At the r²SCAN+rVV10 level, RuO2(110) (P42/mnm) grown on PdS(101) (P42/m) shows a minimum interfacial distance of 2.10 angstrom and an interface dipole potential step ΔV of 0.0551 eV.

At the r²SCAN+rVV10 level, Mg(10-10) (P63/mmc) grown on GeTe(11-20) (R3m) shows a minimum interfacial distance of 2.66 angstrom and an interface dipole potential step ΔV of -0.870 eV.

At the r²SCAN+rVV10 level, RbDyO2(10-14) (R-3m) grown on Si(111) (Fd-3m) shows a minimum interfacial distance of 1.72 angstrom.

According to r²SCAN+rVV10, Im-3m K(110) on F-43m GaP(110) has a minimum interfacial distance of 3.12 angstrom and an interface dipole potential step ΔV of -2.64 eV.